Simulation summary

DFT-PBEsol run on CdHOBr (P6₃mc, no. 186), +4.5% biaxial strain parallel to (0001) finished: static dielectric constant = 11.4
DFT-PBEsol run on Na3TeF (Pm-3m), at 6 GPa finished: static dielectric constant = 7.7
DFT (LDA) run on Li2CdI4 (P-42m), +1.2% biaxial strain in the (001) plane finished: static dielectric constant = 5.9
DFT-PBEsol run on SrYCuS₃ (Cmcm, no. 63) finished: static dielectric constant = 15.2
DFT-PBEsol run on RbCdBiBr₃Cl₃ (P1, no. 1) finished: static dielectric constant = 8.9
DFT-PBEsol run on Cs₂Ca₂SbBi (P4mm, no. 99) finished: static dielectric constant = 11.5
DFT-PBEsol run on BaSrBiVO₆ (R3, no. 146) finished: static dielectric constant = 36.6
DFT-PBEsol run on Rb₂KI₃ (P3̄m1, no. 164) finished: static dielectric constant = 5.4
r2SCAN+D3(BJ)-ATM run on Cs₅F₄Cl (C2/m, no. 12) finished: static dielectric constant = 9.3
DFT-r2SCAN run on Ba₂HfS₄ (I4/mmm, no. 139), biaxially strained by -2.25% in the (001) plane, cell otherwise fixed (remark: doubtful) finished: static dielectric constant = 25.9
DFT-r2SCAN run on Zn₂CdHgSe₄ (I4̄2m, no. 121) (remark: doubtful) finished: static dielectric constant = 12.6
DFT-PBEsol run on Ag₂H₆N₂IBr (Pm, no. 6) finished: static dielectric constant = 7.1
DFT-r2SCAN run on K₃RbZnAs₂ (R3m, no. 160) (remark: doubtful) finished: static dielectric constant = 8.0
DFT-r2SCAN run on Rb2Sc2F4Br3Cl (I4mm), -4.5% biaxial strain in the (001) plane finished: static dielectric constant = 7.9
DFT-PBEsol run on BeZn₂Se₃ (P3m1, no. 156), at p = 1 GPa finished: static dielectric constant = 9.3
DFT-r2SCAN run on Sc₂AlGaN₄ (R3m, no. 160) finished: static dielectric constant = 42.1
DFT-PBEsol run on CsGaAsH (P3m1) (remark: doubtful) finished: static dielectric constant = 12.6
r2SCAN+D3(BJ) run on magnesium orthogermanate (Imma, no. 74) finished: static dielectric constant = 8.0
DFT-PBEsol run on wurtz-kesterite Li₂ZnGeSe₄ finished: static dielectric constant = 8.6
DFT-r2SCAN run on lithium scandium oxide (I4̄2d, no. 122) finished: static dielectric constant = 7.8
DFT-PBEsol run on GaAl₂BN₄ (I4̄2m, no. 121) finished: static dielectric constant = 9.6
DFT-PBEsol run on KLaTe₂ (R3̄m, no. 166) finished: static dielectric constant = 13.0
DFT-r2SCAN run on Al₂Se₅ (I4/m, no. 87) finished: static dielectric constant = 22.9
DFT-PBEsol run on BeAg₂SiS₄ (I4̄, no. 82) finished: static dielectric constant = 9.1